- thermal ALD of Mo3Si on Si-terminated Mo3Si(110) by sequential exposure to Mo((CH3)3CN)2(N(CH3)2)2 and then SiH3Cl, doses: 10 Pa for 2 s then 100 Pa for 10 s, with 5 s purges: a mean-field microkinetic model on rev-vdW-DF2 (worse than guessing on published processes) (remark: this model missed its lab check; growth from the precursor alone may be false; the model has no sink for the precursor's carbon, so any that stays limits growth; some by-products' volatility is assumed; saturation is unsure, as dense layers rebuild the surface; no growth of Mo3Si, with solid Si3N4 favoured; that may be false, as this functional puts deposition too far uphill) net areal density of Mo atoms added per cycle at 200 °C 0.0055 atoms/nm², net areal density of Si atoms added per cycle at 200 °C 0.011 atoms/nm²
- α-cristobalite SiO2(101) with 4.9 single silanols per nm², band of the O-H stretch of OH bonded to Hf (the 2nd highest in wavenumber of 3 such; one mode per cell) at the reacting site after the step O-Hf(C5H5)(OH)2* + H2O → O-Hf(OH)3* + CpH (earlier: HfCp(NMe2)3 binds at O-H and loses NMe2 as HNMe2, then H2O replaces the grafted group's NMe2 with OH, releasing HNMe2 (twice)), 1.6 nm² cell: r2SCAN+rVV10 (remark: the product may have lower forms) bond length averaged over the stretching bonds 0.958 Å, longitudinal interatomic force constant (Cartesian IFC) of the bond 51.5 eV/Å²
- molybdenum hemicarbide (Mo2C) (Pbcn), interstitial Mg (Mg(i)): r²SCAN net Bader charge of magnesium 1.53 e, local magnetic moment on Mg 0 Bohr magnetons, trace of the relaxation volume tensor 13.1 Å³, minimum Mg-C distance 2.32 Å, minimum Mg-Mo distance 2.36 Å
- beta-trisilicon tetranitride, complex of a substitutional B impurity at the Si site and a substitutional Al impurity at the Si site (B(Si)–Al(Si)), in its lowest form at each charge: DD-r2SCAN (remark: not checked against measurements) P_min (q = 0), lowest principal value of the elastic dipole tensor Pij (P > 0 for expansion) -18.4 eV, P2 (q = 0), elastic dipole tensor eigenvalue with P1 ≤ P2 ≤ P3 (positive for expansion) 0.8 eV, highest principal component of the elastic dipole tensor, P_max (charge state 0, positive for expansion of the host) 14.0 eV
- titanium silicocarbide (Ti3SiC2) (P63/mmc), vacancy-mediated Mn diffusion, on Si's site, paired with a vacancy of Si: r²SCAN (remark: not checked against measurements; activation energies built on it missed their lab check) migration barrier within the (001) plane 0.75 eV, peak energy of the highest impurity–vacancy exchange step, measured from the most strongly bound impurity–vacancy pair 0.75 eV
- wurtzite gallium(III) nitride, complex of a substitutional Sn impurity at the Ga site and a substitutional O impurity at the N site (Sn(Ga)–O(N)), charge 0, Cs symmetry, local vibrational mode: the only one, in a phonon gap: PBEsol at r2SCAN's lattice (remark: its lab check passed, but had no case like this) harmonic vibrational wavenumber 342 1/cm
- reaction Mo(CH2CHCH2)Cp(CO)2* → Mo(CH2CHCH2)Cp(CO)* + CO* on Mo(110) precovered with 4.6 O per nm², 1.75 nm² cell: rev-vdW-DF2 (remark: this method missed its lab check on clean surfaces' barriers; any barrier to entering the layer is left out) transition-state energy referenced to the vapour-phase reactant -4.39 eV
- In-Ga-Zn oxide (amorphous, 1:3:2 metal atomic ratio), O atom (bonded to 2 Ga and 1 Zn; to 1 In, 2 Ga and 1 Zn without the defect; 3.04 Å from the defect) at interstitial H (charge +1; as a hydroxyl; nearest metals Zn at 2.2 Å, Zn at 2.4 Å, In at 2.6 Å, Zn at 2.6 Å and Ga at 2.9 Å): LAK on r2SCAN geometries (remark: such values missed their lab check; a learned potential made the glass) nuclear quadrupole coupling constant C_Q of ¹⁷O 3.69 MHz
- amorphous InZnO_x (In/Zn = 2/1), O atom (neighbours Zn at 2.06 Å (which has 4 O), In at 2.14 Å (3 O), In at 2.18 Å (6 O), In at 2.22 Å (6 O); 2.82 Å from the defect) at an O vacancy holding one H (charge -1; as H on metal; the missing O was bonded to 3 In; nearest metals In at 1.8 Å, In at 2.1 Å, In at 2.7 Å, In at 3.5 Å and In at 3.6 Å): r2SCAN ΔSCF (remark: not checked against measurements; a learned potential made the glass; it may ionize in a larger cell; metals trap two of the electrons, and in HSE06 such forms are almost never as stable as charge +1; without the cell's charged background, about 0.2 eV higher per unit of positive charge) XPS chemical shift ΔEb of the O 1s level relative to its mean in the defect-free film -0.02 eV
- hydroxyl-terminated wurtzite ZnO(0001) with bridging OH at a surface density of 5.6 nm⁻², Sn atom (in Br3Sn; bonded to 3 Br, and to 2 O of the surface) of the adsorbed product of the step O-H* + SnBr4 → O-SnBr3* + HBr, coverage 0.92 per nm²: r2SCAN on r2SCAN+rVV10 geometries (remark: the slab has an unscreened polarization field; the product may have lower forms; less sure, as electrons probably drifted into a level that the hole pulls down) final-state partial charge on Sn from Bader analysis, including the charge of the core hole 2.17 e, Bader electron gain ΔN of the adsorbate in response to core ionization (overestimates the transferred charge) 0.42
- free-standing (101) slab of tetragonal (P42/nmc) HfO2 with 6 cation layers, indexed on a 3.6 × 3.6 × 5.2 Å cell, with 2 H2O taken up on each face, doped with 2 N for O and 1 O vacancy per 45 Å² cell, dopants in the second cation layer at the face with the lower vacuum level before doping: r2SCAN on r2SCAN+rVV10 geometries (remark: not checked against measurements; includes the doped film's leaving its phase) dissolution energy of N from NH3 with formation of H2O 2.607 eV per N
- In-Ga-Zn oxide (amorphous, 2:3:1 metal atomic ratio), Zn atom (neighbours O at 1.92, 1.98, 2.08 and 2.11 Å; nearest metal Zn at 2.87 Å), defect-free, quenched sample 8: r2SCAN ΔSCF (remark: not checked against measurements; a learned potential made the glass) XPS chemical shift ΔEb of the Zn 2p level relative to its mean in the defect-free film 0.16 eV
- polar orthorhombic (Pca21) ZrO2 with Ti on 12.5% of the cation sites, (111) film at +2% biaxial strain, one quasi-random Zr28Ti4O64 cell, uniform polarization reversal with the polar and spacer layers swapping roles: r2SCAN+rVV10 (remark: not checked against measurements; the polar phase is strongly distorted; the band's highest image may be no saddle) polarization reversal barrier 11.6 meV per formula unit
- interstitial Ta atom in organosilicate glass (SiCOH) with 25% CH2 bridges, charge +2, Fermi level at mid-gap, mean over cells' lowest sites: r²SCAN (remark: not checked against measurements; the glass is a bond-switching model) solution energy with respect to elemental bulk Ta 5.87 eV, solution energy referenced to the isolated Ta atom -2.04 eV
- gaseous Ni(CO)2(NH3), name: amminedicarbonylnickel: binary-encounter-Bethe (BEB) theory on G0W0 levels//ωB97X-D3(BJ) (remark: not checked against measurements) total cross section for ionization by electron impact at 50 eV 12.8 Å², total cross section for ionization by electron impact at 70 eV 14.2 Å², total cross section for ionization by electron impact at 100 eV 14.6 Å², total cross section for ionization by electron impact at 200 eV 13.0 Å², total cross section for ionization by electron impact at 500 eV 8.57 Å², total cross section for ionization by electron impact at 1000 eV 5.48 Å²
- one adsorbed Bi atom on an Ru(10-10) substrate: RPBE (remark: the same calculation in r2SCAN+rVV10 missed its lab check on barriers; the program warned about an electronic state; the slab's magnetism may be an artefact) minimum activation energy for surface diffusion by hopping 0.270 eV, Ed (hopping, second easiest direction) 0.934 eV
- borophosphosilicate glass (BPSG) with 3 B and 2 P atoms per 14 Si atoms (Si28B6P4O75 cell), reaction B-O + HBr → B-Br + H-O of one molecule with one B-O bond, at one 1.38 Å bond picked for a low transition state, with the attacked B bonded to 3 O, and the leaving O to 1 B and 1 Si at an angle of 127° to the bond: r2SCAN on r2SCAN+rVV10 geometries (remark: barely checked against measurements; the glass is a bond-switching model; probably about 0.2 eV too low, to judge by coupled cluster on molecules) ETS (vs. free gas + empty glass) 1.00 eV, ETS − E(lowest state of the molecule beside the bond) 1.23 eV
- bare amorphous Al2O3, ligand transfer O* + TiF4 → O-TiF3* + F*, which hands F to a top Al atom (originally bonded to 3 O), 1.11 nm² cell: r2SCAN+rVV10 (remark: includes a rearrangement of the surface; one patch of a glass that a learned potential made) ZPVE correction to ΔE_rxn (product relative to separated reactants) 0.03 eV
- clean (110)-oriented GaSb surface, reaction Be (adatom) + Ga (top layer) → Be (top layer) + Ga (adatom) (incorporation of an adatom), 1.58 nm² cell: r2SCAN+rVV10 Bader charge of the Be atom in the top layer 1.49 e
- diamond(111) surface whose top C atoms each carry one H, ordered monolayer of the alkene C12H7F17 (C-H* + R-CH=CH2 → C-CH2CH2R*, R = 1H,1H,2H,2H-perfluorodecyl), 2.61 molecules per nm², 1 per cell: rev-vdW-DF2 (remark: this kind of calculation missed its lab check; such changes were mostly too negative) work function change upon coating (vacuum level shift, no band bending) 0.28 eV
- p(2×2)-O/Ir(111) (0.25 ML, fcc hollow), Ti atom (bonded to 4 I, and to O and 2 Ir of the surface) of intact adsorbed TiI4, coverage 0.98 per nm²: RPBE ΔSCF on r2SCAN+rVV10 geometries (remark: its lab check passed, but had no case like this; its calibration, in a metal, may not carry over; at best metastable, as a reacted form is lower; a bond of the surface opens; less sure for a transition metal in a compound) Ti 2p3/2 binding energy (referenced to the Fermi level, calibrated to one measured line) 454.71 eV
- (111)-oriented silicon in which every top surface atom carries one H atom, etch step (*Si)GeBr3 + Br2(g) → *SiBr + GeBr4(g) (Br2 breaking the last Ge-Si back bond), 1.15 nm² cell: r2SCAN+rVV10 final-state length of the newly formed Si–Br bond 2.26 Å
- Ge-Ge bond cleavage by F⁻ in the germanium cluster model GeH2(GeH3)-GeH3 in water, 6 further explicit waters, etchant at 1 mol/L, direct path with no adduct: PBE0-D3(BJ)/SMD//B3LYP-D4 (remark: this method missed its lab check; ωB97M-V's barriers for Ge and SiGe are far above those from measured etch rates) largest free energy barrier at 25 °C measured from the reactants or any preceding minimum 149.3 kJ mol⁻¹, base-10 logarithm of the per-bond Eyring rate in s⁻¹ at 25 °C and an etchant concentration of 1 mol L⁻¹ -13.4
- tantalum mononitride (TaN) (P-62m), vacancy-mediated Zr diffusion, on Ta's site, paired with a vacancy of Ta, rich limits set by the pure elements or spontaneous vacancies, ignoring other compounds: r²SCAN (remark: this method missed its lab check; may not be converged with the cell's size; diffusion in real samples may be far faster) activation energy of diffusion with equilibrium vacancies, Ta-rich 6.56 eV, activation energy of diffusion with equilibrium vacancies, N-rich 3.86 eV